Simulation summary

With binary-encounter-Bethe (BEB) theory on G0W0 levels//ωB97X-D3(BJ), we obtain for gaseous SiClI2 (name: chlorodiiodosilyl radical) (remark: not checked against measurements) an electron-impact ionization rate coefficient (Maxwellian electrons, kT = 2 eV) of 8.4e-16 m³/s, an electron-impact ionization rate coefficient (Maxwellian electrons, kT = 3 eV) of 6.1e-15 m³/s, an electron-impact ionization rate coefficient (Maxwellian electrons, kT = 5 eV) of 3.5e-14 m³/s and an electron-impact ionization rate coefficient (Maxwellian electrons, kT = 10 eV) of 1.5e-13 m³/s.
With binary-encounter-Bethe (BEB) theory on G0W0 levels//ωB97X-D3(BJ), we obtain for gaseous Ge(vinyl) (name: vinylgermanium) (remark: not checked against measurements) an electron-impact ionization rate coefficient (Maxwellian electrons, kT = 2 eV) of 1e-15 m³/s, an electron-impact ionization rate coefficient (Maxwellian electrons, kT = 3 eV) of 5.1e-15 m³/s, an electron-impact ionization rate coefficient (Maxwellian electrons, kT = 5 eV) of 2.3e-14 m³/s and an electron-impact ionization rate coefficient (Maxwellian electrons, kT = 10 eV) of 8.9e-14 m³/s.
With binary-encounter-Bethe (BEB) theory on G0W0 levels//ωB97X-D3(BJ), we obtain for gaseous BBrI (name: bromoiodoboron) (remark: not checked against measurements) an electron-impact ionization rate coefficient (Maxwellian electrons, kT = 2 eV) of 5.4e-16 m³/s, an electron-impact ionization rate coefficient (Maxwellian electrons, kT = 3 eV) of 3.9e-15 m³/s, an electron-impact ionization rate coefficient (Maxwellian electrons, kT = 5 eV) of 2.2e-14 m³/s and an electron-impact ionization rate coefficient (Maxwellian electrons, kT = 10 eV) of 1e-13 m³/s.
Calculations on gaseous SiH2F2 (name: difluorosilane) with binary-encounter-Bethe (BEB) theory on G0W0 levels//ωB97X-D3(BJ) (remark: not checked against measurements) yield an electron-impact ionization rate coefficient (Maxwellian electrons, kT = 2 eV) of 2.3e-17 m³/s, an electron-impact ionization rate coefficient (Maxwellian electrons, kT = 3 eV) of 3.4e-16 m³/s, an electron-impact ionization rate coefficient (Maxwellian electrons, kT = 5 eV) of 3.5e-15 m³/s and an electron-impact ionization rate coefficient (Maxwellian electrons, kT = 10 eV) of 2.6e-14 m³/s.
With binary-encounter-Bethe (BEB) theory on Hartree-Fock orbitals with an ωB97M-V threshold, we obtain for gaseous AsH(OiPr)2 (name: diisopropoxyarsine) (remark: not checked against measurements) an electron-impact ionization rate coefficient (Maxwellian electrons, kT = 2 eV) of 3.4e-16 m³/s, an electron-impact ionization rate coefficient (Maxwellian electrons, kT = 3 eV) of 3.1e-15 m³/s, an electron-impact ionization rate coefficient (Maxwellian electrons, kT = 5 eV) of 2.3e-14 m³/s and an electron-impact ionization rate coefficient (Maxwellian electrons, kT = 10 eV) of 1.4e-13 m³/s.
Calculations on gaseous Ru(allyl)2(cod) (name: bis(allyl)(1,5-cyclooctadiene)ruthenium) with binary-encounter-Bethe (BEB) theory on G0W0 levels//ωB97X-D3(BJ) (remark: not checked against measurements) yield an electron-impact ionization rate coefficient (Maxwellian electrons, kT = 2 eV) of 2.5e-15 m³/s, an electron-impact ionization rate coefficient (Maxwellian electrons, kT = 3 eV) of 1.5e-14 m³/s, an electron-impact ionization rate coefficient (Maxwellian electrons, kT = 5 eV) of 8.1e-14 m³/s and an electron-impact ionization rate coefficient (Maxwellian electrons, kT = 10 eV) of 3.7e-13 m³/s.
With binary-encounter-Bethe (BEB) theory on G0W0 levels//ωB97X-D3(BJ), we obtain for gaseous MnCp(CO)(PH3) (name: carbonyl(cyclopentadienyl)(phosphine)manganese) (remark: not checked against measurements; a ground state's spin is unsure) an electron-impact ionization rate coefficient (Maxwellian electrons, kT = 2 eV) of 1.5e-15 m³/s, an electron-impact ionization rate coefficient (Maxwellian electrons, kT = 3 eV) of 8.3e-15 m³/s, an electron-impact ionization rate coefficient (Maxwellian electrons, kT = 5 eV) of 4.1e-14 m³/s and an electron-impact ionization rate coefficient (Maxwellian electrons, kT = 10 eV) of 1.9e-13 m³/s.
With binary-encounter-Bethe (BEB) theory on G0W0 levels//ωB97X-D3(BJ), we obtain for gaseous Al(OH)2 (name: dihydroxoaluminium) (remark: not checked against measurements) an electron-impact ionization rate coefficient (Maxwellian electrons, kT = 2 eV) of 2.7e-16 m³/s, an electron-impact ionization rate coefficient (Maxwellian electrons, kT = 3 eV) of 1.8e-15 m³/s, an electron-impact ionization rate coefficient (Maxwellian electrons, kT = 5 eV) of 1e-14 m³/s and an electron-impact ionization rate coefficient (Maxwellian electrons, kT = 10 eV) of 5e-14 m³/s.
Calculations on gaseous ZrCl3(acac) (name: (acetylacetonato)trichlorozirconium) with binary-encounter-Bethe (BEB) theory on G0W0 levels//ωB97X-D3(BJ) (remark: not checked against measurements) yield an electron-impact ionization rate coefficient (Maxwellian electrons, kT = 2 eV) of 6e-16 m³/s, an electron-impact ionization rate coefficient (Maxwellian electrons, kT = 3 eV) of 5.4e-15 m³/s, an electron-impact ionization rate coefficient (Maxwellian electrons, kT = 5 eV) of 3.8e-14 m³/s and an electron-impact ionization rate coefficient (Maxwellian electrons, kT = 10 eV) of 2e-13 m³/s.
Calculations on gaseous CMe2 (name: dimethylcarbon) with binary-encounter-Bethe (BEB) theory on G0W0 levels//ωB97X-D3(BJ) (remark: not checked against measurements; a ground state's spin is unsure) yield an electron-impact ionization rate coefficient (Maxwellian electrons, kT = 2 eV) of 3.5e-16 m³/s, an electron-impact ionization rate coefficient (Maxwellian electrons, kT = 3 eV) of 2.2e-15 m³/s, an electron-impact ionization rate coefficient (Maxwellian electrons, kT = 5 eV) of 1.3e-14 m³/s and an electron-impact ionization rate coefficient (Maxwellian electrons, kT = 10 eV) of 6.2e-14 m³/s.
With binary-encounter-Bethe (BEB) theory on G0W0 levels//ωB97X-D3(BJ), we obtain for gaseous CF2ClI (name: chlorodifluoroiodomethane) (remark: not checked against measurements) an electron-impact ionization rate coefficient (Maxwellian electrons, kT = 2 eV) of 2.8e-16 m³/s, an electron-impact ionization rate coefficient (Maxwellian electrons, kT = 3 eV) of 2.4e-15 m³/s, an electron-impact ionization rate coefficient (Maxwellian electrons, kT = 5 eV) of 1.6e-14 m³/s and an electron-impact ionization rate coefficient (Maxwellian electrons, kT = 10 eV) of 8.1e-14 m³/s.
With binary-encounter-Bethe (BEB) theory on G0W0 levels//ωB97X-D3(BJ), we obtain for gaseous BH(OH)2 (name: dihydroxyborane) (remark: not checked against measurements) an electron-impact ionization rate coefficient (Maxwellian electrons, kT = 2 eV) of 4.4e-17 m³/s, an electron-impact ionization rate coefficient (Maxwellian electrons, kT = 3 eV) of 5.5e-16 m³/s, an electron-impact ionization rate coefficient (Maxwellian electrons, kT = 5 eV) of 4.9e-15 m³/s and an electron-impact ionization rate coefficient (Maxwellian electrons, kT = 10 eV) of 3.2e-14 m³/s.
With binary-encounter-Bethe (BEB) theory on G0W0 levels//ωB97X-D3(BJ), we obtain for gaseous SF2Cl (name: chlorodifluorosulfur) (remark: not checked against measurements) an electron-impact ionization rate coefficient (Maxwellian electrons, kT = 2 eV) of 1.2e-16 m³/s, an electron-impact ionization rate coefficient (Maxwellian electrons, kT = 3 eV) of 1.2e-15 m³/s, an electron-impact ionization rate coefficient (Maxwellian electrons, kT = 5 eV) of 8.8e-15 m³/s and an electron-impact ionization rate coefficient (Maxwellian electrons, kT = 10 eV) of 5.2e-14 m³/s.
With binary-encounter-Bethe (BEB) theory on G0W0 levels//ωB97X-D3(BJ), we obtain for gaseous La(OH)2 (name: dihydroxolanthanum) (remark: not checked against measurements) an electron-impact ionization rate coefficient (Maxwellian electrons, kT = 2 eV) of 3.7e-15 m³/s, an electron-impact ionization rate coefficient (Maxwellian electrons, kT = 3 eV) of 1.2e-14 m³/s, an electron-impact ionization rate coefficient (Maxwellian electrons, kT = 5 eV) of 3.8e-14 m³/s and an electron-impact ionization rate coefficient (Maxwellian electrons, kT = 10 eV) of 1.2e-13 m³/s.
With binary-encounter-Bethe (BEB) theory on G0W0 levels//ωB97X-D3(BJ), we obtain for gaseous TiH2F2 (name: difluorodihydridotitanium) (remark: not checked against measurements) an electron-impact ionization rate coefficient (Maxwellian electrons, kT = 2 eV) of 6.4e-17 m³/s, an electron-impact ionization rate coefficient (Maxwellian electrons, kT = 3 eV) of 7.2e-16 m³/s, an electron-impact ionization rate coefficient (Maxwellian electrons, kT = 5 eV) of 6e-15 m³/s and an electron-impact ionization rate coefficient (Maxwellian electrons, kT = 10 eV) of 3.7e-14 m³/s.
Calculations on gaseous C6HF5 (name: pentafluorobenzene) with binary-encounter-Bethe (BEB) theory on G0W0 levels//ωB97X-D3(BJ) (remark: not checked against measurements) yield an electron-impact ionization rate coefficient (Maxwellian electrons, kT = 2 eV) of 2e-16 m³/s, an electron-impact ionization rate coefficient (Maxwellian electrons, kT = 3 eV) of 1.7e-15 m³/s, an electron-impact ionization rate coefficient (Maxwellian electrons, kT = 5 eV) of 1.3e-14 m³/s and an electron-impact ionization rate coefficient (Maxwellian electrons, kT = 10 eV) of 7.8e-14 m³/s.
With binary-encounter-Bethe (BEB) theory on G0W0 levels//ωB97X-D3(BJ), we obtain for gaseous NiBr (name: nickel monobromide) (remark: not checked against measurements) an electron-impact ionization rate coefficient (Maxwellian electrons, kT = 2 eV) of 3.5e-16 m³/s, an electron-impact ionization rate coefficient (Maxwellian electrons, kT = 3 eV) of 2.4e-15 m³/s, an electron-impact ionization rate coefficient (Maxwellian electrons, kT = 5 eV) of 1.3e-14 m³/s and an electron-impact ionization rate coefficient (Maxwellian electrons, kT = 10 eV) of 5.7e-14 m³/s.
Calculations on gaseous CF3COF (name: trifluoroacetyl fluoride) with binary-encounter-Bethe (BEB) theory on G0W0 levels//ωB97X-D3(BJ) (remark: not checked against measurements) yield an electron-impact ionization rate coefficient (Maxwellian electrons, kT = 2 eV) of 1.9e-17 m³/s, an electron-impact ionization rate coefficient (Maxwellian electrons, kT = 3 eV) of 3.2e-16 m³/s, an electron-impact ionization rate coefficient (Maxwellian electrons, kT = 5 eV) of 3.8e-15 m³/s and an electron-impact ionization rate coefficient (Maxwellian electrons, kT = 10 eV) of 3.3e-14 m³/s.
Calculations on gaseous COF2 (name: carbonyl fluoride) with binary-encounter-Bethe (BEB) theory on G0W0 levels//ωB97X-D3(BJ) (remark: not checked against measurements) yield an electron-impact ionization rate coefficient (Maxwellian electrons, kT = 2 eV) of 1.2e-17 m³/s, an electron-impact ionization rate coefficient (Maxwellian electrons, kT = 3 eV) of 2e-16 m³/s, an electron-impact ionization rate coefficient (Maxwellian electrons, kT = 5 eV) of 2.4e-15 m³/s and an electron-impact ionization rate coefficient (Maxwellian electrons, kT = 10 eV) of 2e-14 m³/s.
Calculations on gaseous Fe(CO)4(N2) (name: tetracarbonyl(dinitrogen)iron) with binary-encounter-Bethe (BEB) theory on Hartree-Fock orbitals with an ωB97M-V threshold (remark: not checked against measurements; its ionization threshold is unsure) yield an electron-impact ionization rate coefficient (Maxwellian electrons, kT = 2 eV) of 4.1e-16 m³/s, an electron-impact ionization rate coefficient (Maxwellian electrons, kT = 3 eV) of 2.4e-15 m³/s, an electron-impact ionization rate coefficient (Maxwellian electrons, kT = 5 eV) of 1.4e-14 m³/s and an electron-impact ionization rate coefficient (Maxwellian electrons, kT = 10 eV) of 7.9e-14 m³/s.
With binary-encounter-Bethe (BEB) theory on G0W0 levels//ωB97X-D3(BJ), we obtain for gaseous InMePh (name: methyl(phenyl)indium) (remark: not checked against measurements) an electron-impact ionization rate coefficient (Maxwellian electrons, kT = 2 eV) of 1.3e-15 m³/s, an electron-impact ionization rate coefficient (Maxwellian electrons, kT = 3 eV) of 7.6e-15 m³/s, an electron-impact ionization rate coefficient (Maxwellian electrons, kT = 5 eV) of 3.9e-14 m³/s and an electron-impact ionization rate coefficient (Maxwellian electrons, kT = 10 eV) of 1.8e-13 m³/s.
Calculations on gaseous Rh(O)H (name: hydridooxorhodium) with binary-encounter-Bethe (BEB) theory on Hartree-Fock orbitals with an ωB97M-V threshold (remark: not checked against measurements) yield an electron-impact ionization rate coefficient (Maxwellian electrons, kT = 2 eV) of 1.7e-16 m³/s.
Calculations on gaseous Pt(MeCp)Me (name: methyl(methylcyclopentadienyl)platinum) with binary-encounter-Bethe (BEB) theory on G0W0 levels//ωB97X-D3(BJ) (remark: not checked against measurements; a ground state's spin is unsure) yield an electron-impact ionization rate coefficient (Maxwellian electrons, kT = 2 eV) of 1.6e-15 m³/s, an electron-impact ionization rate coefficient (Maxwellian electrons, kT = 3 eV) of 9.4e-15 m³/s, an electron-impact ionization rate coefficient (Maxwellian electrons, kT = 5 eV) of 4.8e-14 m³/s and an electron-impact ionization rate coefficient (Maxwellian electrons, kT = 10 eV) of 2.1e-13 m³/s.
Calculations on gaseous ZrI (name: zirconium monoiodide) with binary-encounter-Bethe (BEB) theory on G0W0 levels//ωB97X-D3(BJ) (remark: not checked against measurements; a ground state's spin is unsure) yield an electron-impact ionization rate coefficient (Maxwellian electrons, kT = 2 eV) of 2.3e-15 m³/s, an electron-impact ionization rate coefficient (Maxwellian electrons, kT = 3 eV) of 1.1e-14 m³/s, an electron-impact ionization rate coefficient (Maxwellian electrons, kT = 5 eV) of 4.4e-14 m³/s and an electron-impact ionization rate coefficient (Maxwellian electrons, kT = 10 eV) of 1.5e-13 m³/s.
With binary-encounter-Bethe (BEB) theory on G0W0 levels//ωB97X-D3(BJ), we obtain for gaseous Ni(CO)(CNMe) (name: carbonyl(methyl isocyanide)nickel) (remark: not checked against measurements) an electron-impact ionization rate coefficient (Maxwellian electrons, kT = 2 eV) of 1.4e-15 m³/s, an electron-impact ionization rate coefficient (Maxwellian electrons, kT = 3 eV) of 6.4e-15 m³/s, an electron-impact ionization rate coefficient (Maxwellian electrons, kT = 5 eV) of 2.7e-14 m³/s and an electron-impact ionization rate coefficient (Maxwellian electrons, kT = 10 eV) of 1.1e-13 m³/s.
Calculations on gaseous SiCpCl3 (name: trichloro(cyclopentadienyl)silane) with binary-encounter-Bethe (BEB) theory on G0W0 levels//ωB97X-D3(BJ) (remark: not checked against measurements) yield an electron-impact ionization rate coefficient (Maxwellian electrons, kT = 2 eV) of 5.7e-16 m³/s, an electron-impact ionization rate coefficient (Maxwellian electrons, kT = 3 eV) of 4.8e-15 m³/s, an electron-impact ionization rate coefficient (Maxwellian electrons, kT = 5 eV) of 3.2e-14 m³/s and an electron-impact ionization rate coefficient (Maxwellian electrons, kT = 10 eV) of 1.7e-13 m³/s.
Calculations on gaseous ZrF4(NHMe2) (name: (dimethylamine)tetrafluorozirconium) with binary-encounter-Bethe (BEB) theory on G0W0 levels//ωB97X-D3(BJ) (remark: not checked against measurements) yield an electron-impact ionization rate coefficient (Maxwellian electrons, kT = 2 eV) of 9.3e-17 m³/s, an electron-impact ionization rate coefficient (Maxwellian electrons, kT = 3 eV) of 1.2e-15 m³/s, an electron-impact ionization rate coefficient (Maxwellian electrons, kT = 5 eV) of 1.2e-14 m³/s and an electron-impact ionization rate coefficient (Maxwellian electrons, kT = 10 eV) of 8.2e-14 m³/s.
With binary-encounter-Bethe (BEB) theory on G0W0 levels//ωB97X-D3(BJ), we obtain for gaseous Sn(vinyl)3 (name: trivinyltin) (remark: not checked against measurements) an electron-impact ionization rate coefficient (Maxwellian electrons, kT = 2 eV) of 1e-15 m³/s, an electron-impact ionization rate coefficient (Maxwellian electrons, kT = 3 eV) of 6.5e-15 m³/s, an electron-impact ionization rate coefficient (Maxwellian electrons, kT = 5 eV) of 3.6e-14 m³/s and an electron-impact ionization rate coefficient (Maxwellian electrons, kT = 10 eV) of 1.6e-13 m³/s.
Calculations on gaseous NbH (name: niobium monohydride) with binary-encounter-Bethe (BEB) theory on G0W0 levels//ωB97X-D3(BJ) (remark: not checked against measurements) yield an electron-impact ionization rate coefficient (Maxwellian electrons, kT = 2 eV) of 1.5e-15 m³/s, an electron-impact ionization rate coefficient (Maxwellian electrons, kT = 3 eV) of 7e-15 m³/s, an electron-impact ionization rate coefficient (Maxwellian electrons, kT = 5 eV) of 2.8e-14 m³/s and an electron-impact ionization rate coefficient (Maxwellian electrons, kT = 10 eV) of 9.2e-14 m³/s.
With binary-encounter-Bethe (BEB) theory on G0W0 levels//ωB97X-D3(BJ), we obtain for gaseous Ru(cod)(CO)3 (name: tricarbonyl(1,5-cyclooctadiene)ruthenium) (remark: not checked against measurements) an electron-impact ionization rate coefficient (Maxwellian electrons, kT = 2 eV) of 1.4e-15 m³/s, an electron-impact ionization rate coefficient (Maxwellian electrons, kT = 3 eV) of 9.3e-15 m³/s, an electron-impact ionization rate coefficient (Maxwellian electrons, kT = 5 eV) of 5.3e-14 m³/s and an electron-impact ionization rate coefficient (Maxwellian electrons, kT = 10 eV) of 2.6e-13 m³/s.
Calculations on gaseous Cu(dmae)2 (name: bis(2-dimethylaminoethoxo)copper) with binary-encounter-Bethe (BEB) theory on G0W0 levels//ωB97X-D3(BJ) (remark: not checked against measurements) yield an electron-impact ionization rate coefficient (Maxwellian electrons, kT = 2 eV) of 1.1e-15 m³/s, an electron-impact ionization rate coefficient (Maxwellian electrons, kT = 3 eV) of 7.5e-15 m³/s, an electron-impact ionization rate coefficient (Maxwellian electrons, kT = 5 eV) of 4.5e-14 m³/s and an electron-impact ionization rate coefficient (Maxwellian electrons, kT = 10 eV) of 2.3e-13 m³/s.
With binary-encounter-Bethe (BEB) theory on G0W0 levels//ωB97X-D3(BJ), we obtain for gaseous TeMe (name: methyltellurium) (remark: not checked against measurements) an electron-impact ionization rate coefficient (Maxwellian electrons, kT = 2 eV) of 8.4e-16 m³/s, an electron-impact ionization rate coefficient (Maxwellian electrons, kT = 3 eV) of 4.7e-15 m³/s, an electron-impact ionization rate coefficient (Maxwellian electrons, kT = 5 eV) of 2.2e-14 m³/s and an electron-impact ionization rate coefficient (Maxwellian electrons, kT = 10 eV) of 8.7e-14 m³/s.